First-principles data

optB88-vdW run on ZnSbBiO (P4/nmm, No. 129), at 3 GPa finished: DOS within ~0.2 eV of E_F = 0.290 states/eV per atom
PET-OMat-S (machine-learned potential) run on ordered Sn0.5Ge0.125Si0.375 (Pmm2, No. 25), +2.4% biaxial strain in the (010) plane, other dimensions held finished: elastic strain energy = 11.46 meV atom⁻¹, average of the two in-plane principal stresses (tension taken as positive) = 2.586 GPa
DFT (PBE) run on KYSn2O6 (potassium yttrium tin oxide) (P4/mmm, No. 123) finished: V/N = 13.5 A^3/atom
SevenNet-0 (machine-learned potential) run on Ba2TiTaO6 (barium titanium tantalum oxide) (P4/mmm, No. 123) finished: bulk modulus B_0 = 154 GPa